| compound | space group | system | functional | remark | result |
|---|---|---|---|---|---|
| La3Tl | Pm-3m | -1.2% (001) biaxial strain | MS2 | - | D(E) averaged from about 0.2 eV below to about 0.2 eV above EF 1.339 states/eV per atom; Fermi-surface average of vF 2.843 10⁵ m/s |
| BVSe4 | Cmmm | pressurized to 15 GPa | GGA-PBE | - | D(E) averaged from about 0.2 eV below to about 0.2 eV above EF 0.466 states/eV per atom; DOS spin polarization near EF 32.11 %; maximum spin magnetic moment on a single atom 0.384 μB |
| NbSiC2 | P3m1 | - | r²SCAN | - | D(E) averaged from about 0.2 eV below to about 0.2 eV above EF 0.322 states/eV per atom |
| HfVCSi | R3m | pressurized to 10 GPa | GGA-PBEsol | doubtful: the average over energy may be far from the value at the Fermi level itself, and can even change the other way | D(E) averaged from about 0.2 eV below to about 0.2 eV above EF 0.678 states/eV per atom |